First-principles data

Within r2SCAN ΔSCF on r2SCAN+rVV10 geometries, a W atom (bonded to 6 F, and to As of the surface) of intact adsorbed WF6 on clean GaAs(110) surface (θ = 0.74 nm⁻²) (remark: not checked against measurements; less sure for a transition metal in a compound) is found to have an initial-state contribution to the W 4f7/2 core-level shift relative to W bonded to 6 F in gas-phase WF6 of -1.07 eV.

Within r2SCAN ΔSCF on r2SCAN+rVV10 geometries, a W atom (in F5W; bonded to 5 F, and to 2 N of the surface) of reacted WF6 (split into F5H2NW (with NH2 from the slab, on N) and F (on Al)) on AlN(10-10), with one NH2 on each top Al and one H on each top N (coverage 1.08 per nm²) (remark: not checked against measurements; other products may be lower; less sure for a transition metal in a compound) is found to have an initial-state contribution to the W 4f7/2 core-level shift relative to W bonded to 6 F in gas-phase WF6 of -2.82 eV.

A W atom (in Cl2OW; bonded to O and 2 Cl, and to 2 O of the surface) of reacted WOCl4 (split into Cl2OW (on Al and O) and 2 × Cl (on Al)) on Al2O3(0001) (α phase, clean surface) (θ = 0.73 nm⁻²) was studied in r2SCAN ΔSCF on r2SCAN+rVV10 geometries (remark: not checked against measurements; other products may be lower; less sure for a transition metal in a compound), where its initial-state part of the W 4f7/2 BE shift, referenced to W bonded to O and 4 Cl in gaseous WOCl4 equals -1.17 eV.